Calculated properties

W3MoS8 (P-6m2, No. 187), neutral point defect V_S (site 4 of 4), 48-atom supercell, referenced to the pure elements by PBE+D3(BJ) => formation energy 3.45 eV